Simulation summary

With ωB97X-D3(BJ), we obtain for gaseous Nb(OH)3⁺ (doublet, cation of: trihydroxoniobium) a center–ligand internuclear distance R(Nb–O) of 1.818 Å and a ∠O–Nb–O of 120 deg.
With ωB97X-D3(BJ), we obtain for gaseous Nb(OH)4⁺ (singlet, cation of: tetrahydroxoniobium) a center–ligand internuclear distance R(Nb–O) of 1.814 Å, a smallest ∠(O–Nb–O) of 109 deg and a largest oxygen–niobium–oxygen bond angle of 110 deg.
With ωB97X-D3(BJ), we obtain for gaseous NbOBr2⁻ (triplet, anion of: dibromooxoniobium) a distance between the niobium and oxygen atoms of 1.707 Å, a center–ligand internuclear distance R(Nb–Br) of 2.571 Å, a ∠Br–Nb–Br of 122 deg and a Br–Nb–O angle of 119 deg.
With B3LYP-D4/C-PCM, we obtain for the second TS in the Nb-O bond-breaking reaction of the Nb2O5 model cluster NbO(OH)2-ONbO(OH)2 with HF2⁻(aq) (3 further explicit waters, etchant at 1 mol/L, a path on which the metal first binds the new group; at this point: Nb-F forms) a Nb–O(leaving group) distance of 1.930 Å, a magnitude of the imaginary vibrational frequency of 100 cm^-1, an internuclear distance of the nascent Nb–F bond of 3.041 Å and a ∠(incoming group···central atom–leaving group) of 82 deg.